Within PBE, a sheet of Si5GeAs3P3 is found to have an alloy formation energy referenced to the corresponding Ge₂AsP and Si₂AsP sheets of 10.36 meV atom⁻¹.